TiRhCuGa in F-43m (in the unit cell of TiRhCuSn) was studied in DFT (r2SCAN), where its average nearest-neighbor distance equals 2.711 Å and its Ga-site bond length averaged over the 8 nearest neighbours equals 2.711 Å.